First-principles data

A two-dimensional crystal of trigonal PtS$_2$ [No. 164] (3 layers) was studied in HSE03, where its ionization potential (IP) equals 5.76 eV.

Within PET-MAD-S 1.6 (machine-learned potential), monoclinic Ir$_5$Ru [No. 12] is found to have an average volume per atom of 14.1 Å³/atom.

Sn substituting for Zr (site 1 of 2) in HfZr4N5 [R-3m] (25% Sn) was studied in DFT (PBE), where its near-Fermi-level density of states (DOS, window half-width ≈ 0.4 eV) equals 0.215 states/eV per atom.

Within MACE-MPA-0 (machine-learned potential), rhombohedral Al$_2$InScO$_6$ [No. 146] is found to have an arithmetic mean of the Voigt and Reuss shear moduli of 96.72 GPa, a Young's modulus E in the Hill approximation of 243.8 GPa, a highest Γ-point phonon frequency of the simulation cell of 668.7 1/cm, a formation energy referenced to the R3c phases of ScAlO$_3$ and InAlO$_3$ of 7.011 meV per atom, a Poisson's ratio (Hill) of 0.261 and a polycrystalline P-wave velocity of 7.734 km s⁻¹.